Calculated properties

tetragonal PdNb2Si2 (P4/mbm, #127), Hf_Nb defect, substituted fraction x = 1/12 by r2SCAN meta-GGA => DOS near EF (about ±0.4 eV) 0.509 states/eV per atom
monoclinic PdTi4S8 (C2/m, #12), Va_S^0 defect (site 2 of 3), 26 atoms per supercell by r2SCAN meta-GGA => DOS near EF (about ±0.4 eV) 0.462 states/eV per atom
trigonal Pb6S2Se3Te (P3m1, #156), Se_S^0 defect (site 1 of 2), 36-atom host supercell, chemical potentials taken from the elemental phases by PET-MAD-S 1.6 (machine-learned potential) => E_form 0.03 eV
tetragonal AlCo4Ti3 (P4/mmm, #123), Pb_Al defect, substituted fraction x = 1/4 by r2SCAN meta-GGA => DOS near EF (about ±0.4 eV) 0.388 states/eV per atom, spin polarization near EF 82.62 %, M_tot per cell 12.81 μB, highest spin moment of any atom 1.251 μB